DFT results

tetragonal In2TiFCl4 in No. 123; r²SCAN; E_f -1.74 eV/atom
rhombohedral WTa4C5 in No. 160; PET-OMAD-S (machine-learned potential) (remark: doubtful: it relaxed to a cell whose proportions differ from the given one's by over 8%); E_f 0.03 eV/atom
cubic CdIn7 in No. 225; GGA-PBEsol; E_f 0.01 eV/atom
Ta2Mn4GeSi in P4/mmm; r²SCAN (remark: doubtful: it relaxed to a cell whose proportions differ from the given one's by over 8%); E_f -0.13 eV/atom
rhombohedral MgZrO3 in No. 148; HSE; E_f -3.21 eV/atom
hexagonal MoReSe4 in No. 187; rev-vdW-DF2; E_f -0.38 eV/atom
tetragonal CuHg2AlSe4 in No. 121; GGA-PBEsol; E_f -0.39 eV/atom
CuAgS3 in C2; r²SCAN; E_f 0.08 eV/atom
monoclinic PbSnZnSe3 in No. 11; optB86b-vdW (remark: doubtful: it includes the strain energy of another functional's geometry); E_f -0.48 eV/atom
orthorhombic Hf3Pt2NiSi3 in No. 44; PET-OMat-S (machine-learned potential); E_f -0.93 eV/atom
orthorhombic Ni3Au2Ga in No. 65; GGA-PBEsol; E_f -0.15 eV/atom
MgGa2Te4 in I422; AM05 (remark: doubtful: it includes the strain energy of another functional's geometry); E_f -0.32 eV/atom
rhombohedral TaNb3Fe8 in No. 160, FM spin arrangement; LDA (remark: doubtful: it includes the strain energy of another functional's geometry); E_f -0.14 eV/atom
Co6NiTi2Si2 in P3m1; GGA-PBEsol; E_f -0.38 eV/atom
Sn7Si2C in R3m; r²SCAN; E_f 0.57 eV/atom
Ni3CuAl6 in P3m1; LDA (remark: doubtful: it includes the strain energy of another functional's geometry); E_f -0.57 eV/atom
orthorhombic InAl7N2As6 in No. 25; PET-OMAD-S (machine-learned potential); E_f -0.36 eV/atom
CaCu6Ga2 in P4/mmm; rMS-RPBEl (remark: doubtful: it includes the strain energy of another functional's geometry); E_f -0.14 eV/atom
MgCd2Sc6Ga3 in C2/m; GGA-PBEsol; E_f -0.44 eV/atom
filled skutterudite CaRu4Sb12; GGA-PBEsol; E_f -0.30 eV/atom
ZnLa5S8 in I-4; r²SCAN+SOC; E_f -2.21 eV/atom
trigonal Ag2Si3 in No. 164; PET-OMAD-S (machine-learned potential); E_f 0.34 eV/atom
tetragonal W3Pt2Ni in No. 123; MS-B86bl; E_f -0.14 eV/atom
LaPtAs in I41md; MACE-MPA-0 (machine-learned potential); E_f -1.30 eV/atom